Simulation summary

Crystal, Space group, System, Theory, Result
Hf2In5, P4/mbm, -, GGA-PBEsol, ΔHf -0.21 eV/atom
Cu9ZnGa2, P4/mmm, "neutral Zn vacancy, 48-atom cell", GGA-PBEsol, D(E) averaged from about 0.4 eV below to about 0.4 eV above EF 0.298 states/eV per atom
Y2Pt6P, C2/m, -, WC, D(E) averaged from about 0.4 eV below to about 0.4 eV above EF 0.382 states/eV per atom
Y2ScCu3, P4/mmm, "(101) slab, 12.7 Å film", GGA-PBEsol, D(E) averaged from about 0.2 eV below to about 0.2 eV above EF 0.706 states/eV per atom
HfTa3V4C8, Pm, "Mo substituting for V (site 2 of 4), 1 in 8", r²SCAN, D(E) averaged from about 0.4 eV below to about 0.4 eV above EF 0.407 states/eV per atom
PdCu3Au, Cm, -, PET-OMAD-S (machine-learned potential), ΔHf -0.09 eV/atom
NdAlH6, R-3m, -, CHGNet 0.3.0 (machine-learned potential), volume 9.4 A^3/atom
Y2Pt2In, P4/mbm, "(100) slab, 3.8 Å film", GGA-PBEsol, work function 2.88 eV